Simulation summary

formula; symmetry; system; method; remark; result
HfTaAlC; P-6m2; -; Ziman's formula (on r²SCAN's electron-phonon coupling, with PBEsol's spin-orbit correction); -; phonon-limited (1/ρ)(dρ/dT) at room temperature 0.395 % per K
In2SnSe4; C2/m, no. 12; -; DFT-HSE06; -; "hole Fermi surface complexity factor (HSE06) 1.6; mh* in the lightest direction (HSE06) 0.16 mₑ; HSE06-calculated hole mass mh along the highest-mass direction 1.50 mₑ; minimum vertical separation between the two highest valence bands near the VBM (HSE06) 1.48 eV; assured p-type complexity factor at the HSE06 level 1.6; assured hole density-of-states effective mass (HSE06) 0.37 mₑ"
Ca2TbRuO6; P21/c; -; Meep, on r²SCAN with the gap of HSE06; -; "ER of the wire-grid polarizer (WGP) at 365 nm 5.1 dB; optical transmission through the wire-grid polarizer (WGP) at 365 nm 85 %"
BaTa8O14; Pbam, no. 55; -; DFT-r2SCAN; -; "crystallographic density Dx 10.49 g/cm³; ΔE vs. competing phases -13 meV/atom; E_coh per atom 7.42 eV/atom"
Hf3Ru2; P4/mmm; -; DFT-r2SCAN; -; V/N 17.9 A^3/atom
CeNiGa; P-62m, no. 189; -; DFT-r2SCAN; -; "bulk modulus B 101 GPa; rigidity modulus 42 GPa; Young's modulus (Y) 110 GPa"
Sr2CuO2Cl; R-3m; -; DFT-r2SCAN; -; magnetization M 0.00 Bohr magnetons per atom
Ta8Mo; I4/mmm, no. 139; -; DFT-r2SCAN; -; V/N 17.7 A^3/atom
NbCuGa; Amm2; -; phonons alone in r²SCAN, at 300 K; -; "electron mean free path λ at room temperature (r2SCAN, with any SOC correction) 7.8 nm; r2SCAN electron-phonon resistivity at room temperature, SOC-corrected where applicable 33.40 micro-ohm cm"
Mg3MnS4; P-43m; -; HSE06, on the structure from r²SCAN, of the electrons alone, at long wavelengths; -; "birefringence 0.000; refr. index 1.994"
La6Al11TaO28; C2, no. 5; gap: G0W0, wavelength: 193, period: 100, width: 30, height: 150; r²SCAN with the gap of G0W0@r²SCAN, with independent particles; -; "refractive index n of the film at 193 nm 1.99; imaginary refractive index k of the film at 193 nm 0.00"
Ru3Rh5; Pmm2; -; isotropic Eliashberg theory in r²SCAN; -; r2SCAN-based isotropic Migdal–Eliashberg critical temperature corrected for spin-orbit interaction where applicable 1.7 K
Sr5Si7; P21/m; -; r²SCAN+rVV10; -; "rigidity modulus 34 GPa; Young's modulus (Y) 82 GPa"
HoZnIn5; P4/mmm, no. 123; -; r²SCAN+rVV10, with independent particles; -; "imaginary refractive index k of the film at 193 nm 2.02; refractive index n of the film at 193 nm 0.37; thickness giving an optical density (OD) of 3 at a wavelength of 193 nm 59 nm"
ScZr2N3; Immm; -; r²SCAN with the coupling to phonons; -; Sommerfeld coefficient γ (r2SCAN, SOC-corrected where applicable) 5.38 mJ/(mol K²)
DyZnAsO; P4/nmm, no. 129; -; DFT-r2SCAN; 4f moments left out; magnetization M 0.00 Bohr magnetons per atom